According to transition-state theory on PBEsol with r2SCAN+rVV10's prefactor, a single tungsten adatom on copper (111) subjected to 1.5% in-plane biaxial compression (remark: not checked against measurements; only a scale, as the barrier is under 3 kT) has a per-path rate constant for hopping in the lowest-barrier direction at 25 °C of 3.5e+11 s⁻¹, a per-path rate constant for hopping in the lowest-barrier direction at 100 °C of 4.6e+11 s⁻¹, a per-path rate constant for hopping in the lowest-barrier direction at 250 °C of 6.1e+11 s⁻¹ and a per-path rate constant for hopping in the lowest-barrier direction at 400 °C of 7.2e+11 s⁻¹.